{"compound": "β-gallium oxide", "system": "Au substitutional on Ga, 4i Wyckoff site, 6 O neighbours, mean distance 2.00 Å", "method": "r2SCAN with HSE06 band edges", "remark": "spin-orbit coupling matters here, and is left out; less sure for a partly filled d or f shell; the host's gap may be too narrow", "(1-/2-) CTL above the VBM [eV]": 3.57, "(1-/2-) CTL below the CBM [eV]": 0.63}
{"compound": "alpha-quartz SiO2", "space_group": "P3221", "system": "Mg on Si's site next to interstitial H, net spin 0 μB at charge +1 and 1 μB at charge 0, in a metastable form at charge 0", "method": "DFT (r2SCAN)", "remark": "it has rearranged away from the named sites; this method missed its lab check", "(1+/0) CTL above the VBM [eV]": 0.67, "(1+/0) CTL below the CBM [eV]": 5.94}